Computed values

Crystal  System  Theory  Remark  Result
hydroxylated m-HfO2(-111) slab carrying 2.3 terminal OH, 2.3 bridging OH and 2.3 H2O per square nanometre  reaction O-H* + WF6 → O-WF5* + HF (first ligand exchange), 1.31 nm² cell  HSE06-D3(BJ)//r2SCAN+rVV10  r2SCAN+rVV10 missed its lab check on barriers; a higher saddle may lie on the way; other bonds change too  overall barrier (largest rise from any state to a later one, desorption included) 1.21 eV
Ru(10-10) with 1.1×10¹⁴ Br/cm² on its terrace  etch step *Ru + *Br → RuBr(g) (the Ru is an adatom, and takes Br from the terrace), 0.92 nm² cell  RPBE//r2SCAN+rVV10  not checked against measurements; another form of the site takes a further ligand with no barrier; its electronic state is in doubt; r2SCAN+rVV10's magnetism here may be an artefact; the open-shell product is less sure  overall barrier (largest rise from any state to a later one, desorption included) 5.40 eV
fluorinated wurtzite ZnO(10-10), with 11.9 F per nm²  ligand transfer F* + SiI(CH3)3 → I* + SiF(CH3)3, which hands I to a top Zn atom (originally bonded to 4 F and 1 O), 1.34 nm² cell  rev-vdW-DF2//r2SCAN+rVV10  r2SCAN+rVV10 missed its lab check on barriers; a higher saddle may lie on the way; a more strongly bound state lies off this path; the surface is metastable, as it has a lower form  overall barrier (largest rise from any state to a later one, desorption included) 0.41 eV
Ni(111) with 1.2×10¹⁴ I/cm² on its terrace  etch step *Ni + *I → NiI(g) (the Ni is an adatom, and takes I from the terrace), 0.83 nm² cell  RPBE//r2SCAN+rVV10  not checked against measurements; the open-shell product is less sure  overall barrier (largest rise from any state to a later one, desorption included) 2.56 eV
outward hopping of atomic F at the Cu(111) facet  the most weakly bound atom of an adsorbed layer of 5.9 F atoms/nm² (3 per cell), with the others left on the surface, from its most stable site up to 2.15 Å deep to that on the surface  BEEF-vdW on rescaled rev-vdW-DF2 geometries  not checked against measurements; a host atom moved far off its site; metastable, as a structure with another adatom moved lies lower; a lower route may have been missed; the saddle leads to a state with another adatom moved  overall barrier (without zero-point energy) 0.06 eV
bare (1-102) surface of α-Al2O3  etch step *OH + *OH → *O + H2O(g) (H2O forming from OH and a neighbouring OH; once the site has reacted with 2 HF), 1.22 nm² cell  RPBE//r2SCAN+rVV10  not checked against measurements; a better way to the gas may need less; the initial surface may have a lower form  overall barrier (largest rise from any state to a later one, desorption included) 2.80 eV
otherwise clean GaAs(001)-β2(2×4)  reaction PH3(g) + Cl* → PH2* + HCl(g) (exchange with a surface group; the molecule's H atom bonds to the surface group's Cl atom, and the rest of the molecule stays on the surface) at a surface Ga atom at the trench's edge, a neighbouring As bears H, 2.55 nm² cell  HSE06-D3(BJ)//r2SCAN+rVV10  not checked against measurements; a higher saddle may lie on the way; the barrier may be largely the molecule's release from another site; the path ends above the lowest product, and the step's own rise may be far lower  overall barrier (largest rise from any state to a later one, desorption included) 2.32 eV
outward diffusion of B at the W(100) surface  1.2 B atoms/nm², from its most stable site up to 2.15 Å deep to that on the surface  RPBE on rescaled rev-vdW-DF2 geometries  not checked against measurements; a host atom moved far off its site; the saddle leads to a state with a displaced host atom  overall barrier (without zero-point energy) 0.72 eV
hydroxylated α-cristobalite SiO2(101) (4.9 OH/nm², single silanols)  etch step (*O)3SiF + HCl(g) + NH3(g) → (*O)2SiClF + *OH + NH3(g) (HCl breaking the Si-O back bond, with NH3 as the proton's relay), 1.63 nm² cell  RPBE//r2SCAN+rVV10  r2SCAN+rVV10 missed its lab check on barriers; a better way to the gas may need less; a higher saddle may lie on the way; a proton is already shared or passed in the adsorbed state; the saddle covers only a later part of the step  overall barrier (largest rise from any state to a later one, desorption included) 2.21 eV
inward migration of F at the ScSi(010) surface with Sc termination  axes c < a < b, the most weakly bound atom of an adsorbed layer of 10.3 F atoms/nm² (6 per cell), with the others left on the surface, from its most stable site up to 2.15 Å deep to that 2.15 to 4.3 Å deep  rev-vdW-DF2  not checked against measurements; metastable, as a structure with another adatom moved lies lower; a whole plane shifted sideways, so it may depend on the slab's size; a lower minimum on the outer side makes the barrier from there higher; the saddle leads to a state with a displaced host atom; the saddle leads to a state with another adatom moved  overall barrier (without zero-point energy) 1.19 eV; zero-point correction to the barrier -0.01 eV; rate prefactor (300 °C) 2.9e+12 s⁻¹
α-AlF3(01-12) at its fivefold site  ligand transfer F* + BCl3 → Cl* + BFCl2, which hands Cl to a top Al atom (originally bonded to 5 F; already with 1 Cl in place of as many F), 1.92 nm² cell  rev-vdW-DF2//r2SCAN+rVV10  r2SCAN+rVV10 missed its lab check on barriers; a higher saddle may lie on the way; a more strongly bound state lies off this path; no saddle was found; other bonds change too; the ligand ends on another atom  overall barrier (largest rise from any state to a later one, desorption included) 0.35 eV
outward diffusion of F at the Si-terminated tetragonal MoSi2(112) surface  the most weakly bound atom of an adsorbed layer of 4.8 F atoms/nm² (4 per cell), with the others left on the surface, from its most stable site up to 2.15 Å deep to that on the surface  BEEF-vdW on rescaled rev-vdW-DF2 geometries  not checked against measurements; a host atom moved far off its site; the highest saddle may be that of a move along the surface; the saddle leads to a state with a displaced host atom  overall barrier (without zero-point energy) 1.03 eV